Computed values

Crystal; Case; Functional; Remark; ΔH(298 K) relative to separated reactants [kJ/mol]
post-reactive complex for WH2Cl4 + SiH4 → WH3Cl3 + SiH3Cl (ligand exchange, gas phase); multiplicity = 1; ωB97M-V//ωB97X-D3(BJ) (ωB97X-V for some structures); not checked against measurements; -63.8
reactant complex of the gas-phase abstraction Rh(EtCp)(chd) + Br → Rh(cyclo[C(CHCH3)CHCHCHCH])(chd) + HBr; "doublet; chd: 1,3-cyclohexadiene"; ωB97M-V//ωB97X-D3(BJ); not checked against measurements; -98.0
reactant-side complex along the gas-phase abstraction path from YCl3 + SiCl3 to YCl2 + SiCl4; spin multiplicity 2; r²SCAN-D4//ωB97X-D3(BJ); not checked against measurements; -65.8
intermediate in the gas-phase oxidative addition of SiH2Cl2 to RuCl2(CO)2 to give RuH(SiHCl2)Cl2(CO)2; total spin 0, having both the existing and the new bonds; PW6B95-D3(BJ)//ωB97X-D3(BJ); not checked against measurements; -78.1
post-reactive complex for In(CH3)2F + Al(CH3)3 → In(CH3)3 + Al(CH3)2F (ligand exchange, gas phase); multiplicity = 1; PBE0-D3(BJ)//ωB97X-D3(BJ); not checked against measurements; -159.5
complex of TiCl3 with GeH3Cl produced in the gas-phase abstraction reaction between TiCl4 and GeH3; spin multiplicity 2; PBE0-D3(BJ)//ωB97X-D3(BJ); not checked against measurements; -93.6
product complex of the gas-phase ligand exchange Mo(N(CH3)2)4 + AlH3 → MoH(N(CH3)2)3 + AlH2(N(CH3)2); multiplicity = 1; r²SCAN-D4//ωB97X-D3(BJ); not checked against measurements; -140.7
WCl3F2···HF precursor complex on the gas-phase protolysis pathway to WCl2F3 + HCl; spin multiplicity 2; ωB97M-V//ωB97X-D3(BJ); "not checked against measurements; strong spin-orbit coupling is left out"; -49.1
intermediate in the gas-phase ligand metathesis SnCl2 + Al(C2H5)3 → Sn(C2H5)Cl + Al(C2H5)2Cl; total spin 0, having both the existing and the new bonds; PBE0-D3(BJ)//ωB97X-D3(BJ); not checked against measurements; -96.8
reactant complex of the gas-phase protolysis Ti(N(CH3)2)2Cl2 + N2H4 → Ti(N(CH3)2)(NH2NH)Cl2 + HN(CH3)2; multiplicity = 1; r²SCAN-D4//ωB97X-D3(BJ); not checked against measurements; -60.9
Zr(OH)2Cl2···H2O precursor complex on the gas-phase protolysis pathway to Zr(OH)3Cl + HCl; multiplicity = 1; PBE0-D3(BJ)//ωB97X-D3(BJ); not checked against measurements; -57.0
complex of MoF4 with SiCl3F produced in the gas-phase abstraction reaction between MoF5 and SiCl3; 2S+1 = 3; ωB97M-V//ωB97X-D3(BJ); not checked against measurements; -302.4
prereaction complex for the ligand exchange NbHCl4(g) + BH3(g) → NbH2Cl3(g) + BH2Cl(g); multiplicity = 1; PBE0-D3(BJ)//ωB97X-D3(BJ); not checked against measurements; -137.1
reactant complex of the gas-phase reaction Ru(C2H5)Cp(CO)2 + Si(OH)(OSiH3)3 → Ru(C2H5)(OH)(CO)2 + Si(OSiH3)3(cyclo[CHCHCHCHCH]); "singlet; second reactant: a molecular model of a lone silanol; surface modeled: silica"; PBE0-D3(BJ)//ωB97X-D3(BJ); not checked against measurements; -34.9